Computed values

| crystal | symmetry | system | theory | result | experimental value |
|---|---|---|---|---|---|
| Ta₃TeSe₅ | #156 | - | r²SCAN+rVV10, from the Fermi surface | average plasma frequency ω_p 4.18 eV | - |
| GaOBr | Pca21 | - | HSE06 hybrid DFT | calculated band gap 3.30 eV | - |
| CsY3Zn4Se2 | R-3m | - | r2SCAN meta-GGA | current spin polarisation (positive for majority spin) 0.0 %; minimum plasma frequency over all directions 0.36 eV; largest principal plasma frequency 2.72 eV; ρ × λ 43.0 10⁻¹⁶ Ω m²; best-axis ρλ product 29.2 10⁻¹⁶ Ω m²; resistivity × electron MFP, worst axis 777.5 10⁻¹⁶ Ω m² | - |
| strontium chlorite | #38 | - | r2SCAN meta-GGA | density 3.15 g/cm³; energy relative to competing phases 460 meV per atom; E_coh per atom 3.03 eV per atom | Sr(ClO2)2 (phase not stated): density 3.23 g/cm³ (298 K) |
| TiRh₂Be | #225 | - | r2SCAN meta-GGA | density 8.58 g/cm³; energy relative to competing phases -80 meV per atom; E_coh per atom 5.71 eV per atom; density of states at the Fermi level 0.08 per eV per atom | - |
| NbMoGe₄ | #123 | - | r2SCAN meta-GGA | ΔE_f -0.17 eV per atom | - |
| Li3SrCuN2 | Imma | temperature: 300 | Boltzmann equation in PET-MAD, on a structure that the potential relaxed and DFT didn't | coherence (tunnelling) conductivity normalised to total κ_L at 300 K (BTE, MLIP force constants) 3 %; four-phonon scattering fraction for heat-carrying phonons at 300 K (BTE, MLIP) 8 %; phonon mean free path at 50% cumulative lattice thermal conductivity at 300 K (BTE, machine-learning potential) 16.8 nm | - |
| KF₃ | #166 | - | r2SCAN meta-GGA | density 2.75 g/cm³; energy relative to competing phases 15 meV per atom; E_coh per atom 2.43 eV per atom | - |
| PrPdCdZn₃ | #187 | - | a learned potential, Reuss's bound at 300 K, on a structure that the potential relaxed and DFT didn't | Reuss-averaged bulk modulus B_R at 300 K (ML potential) 84.8 GPa | - |
| LiMnSb | P4/nmm | - | r2SCAN meta-GGA | conduction-band effective mass 0.81 m_e | - |
| α-ThC2 | C2/c | - | r²SCAN, for the best-conducting or the mean polarisation | E_pl of the lowest plasmon mode (best-conducting or average polarization) 3.16 eV | - |
| KAsH₂ | #44 | - | r2SCAN meta-GGA | density 2.22 g/cm³; energy relative to competing phases 3 meV per atom; E_coh per atom 2.39 eV per atom | - |
| PtSn₂ | #58 | - | r2SCAN meta-GGA | ΔE_f -0.41 eV per atom | - |
| CsMgBr3 | Pm-3m | - | r2SCAN meta-GGA | average volume per atom 31.3 Å3/atom | - |
| Li₂MgSiS₄ | #7 | - | r2SCAN meta-GGA | magnetic moment per atom 0.00 μB per atom | - |
| VWP2 | P-3m1 | - | r²SCAN, from the optical spectrum | plasma frequency of the conduction electrons 4.18 eV | - |
| Ca₃Al₄Si₄ | #71 | - | r2SCAN meta-GGA | average volume per atom 19.9 Å3/atom | - |
| Cs2PbF4 | Aea2 | - | r2SCAN meta-GGA | total (electronic + ionic) dielectric constant 10.2 | - |
| YBr₄O(ClO₂) | #2 | - | r²SCAN+rVV10 | density 3.97 g/cm³; energy relative to competing phases 225 meV per atom; E_coh per atom 3.20 eV per atom | - |
| AuAlSe₂ | #166 | - | r²SCAN+rVV10 | calculated band gap 1.45 eV | - |
| gold(I) iodide | #138 | - | r²SCAN+D4 | density 8.19 g/cm³; energy relative to competing phases -10 meV per atom | density 8.25 g/cm³ (293 K, pycnometry) |
| Ba₃MnN₃ | #176 | - | r²SCAN+rVV10 | density 5.44 g/cm³; energy relative to competing phases -58 meV per atom; E_coh per atom 4.39 eV per atom; density of states at the Fermi level 0.32 per eV per atom | - |
| AlTeBr₃Cl₄ | #160 | - | r²SCAN+D4 | average volume per atom 35.0 Å3/atom | - |
| SrPt4Ge12 | Im-3 | - | r2SCAN meta-GGA | average volume per atom 19.2 Å3/atom | - |